Q: What does harmonic transition-state theory on rev-vdW-DF2 give for Ru(acac)3* → Ru(acac)2* + acac* on H-precovered Ru(0001) (7.5 H/nm²) (1.59 nm² cell, acac: acetylacetonate) (remark: this method missed its lab check on clean surfaces' barriers; DFT didn't follow the whole path; may be too fast, as any rise to the separated fragments isn't counted)?
A: The base-10 logarithm of the forward reaction rate constant in s⁻¹ at 200 °C is 9.7, the base-10 logarithm of the forward reaction rate constant in s⁻¹ at 300 °C is 10.2 and the base-10 logarithm of the forward reaction rate constant in s⁻¹ at 400 °C is 10.6.